Calculated properties

* ordinary Si-Si bond in the interfacial region of SiO$_{2}$ on relaxed Si$_{0.25}$Ge$_{0.75}$(001), 0.4 Å into the Si0.25Ge0.75 from interface 1, at a site bonded to 1 Ge + 1 O + 2 Si: TASK (remark: one site in one model; shallow levels aren't counted) charge state with the lowest formation energy at every Fermi level in the Si$_{0.25}$Ge$_{0.75}$ gap 0.00 e